Computed values

Within GFN1-xTB (tight binding), ordered Sn₀.₅Ge₀.₅ (space group P6₃mc) (pressurized to 6 GPa) is found to have an enthalpy relative to the Pmma phase of 53.98 meV per atom.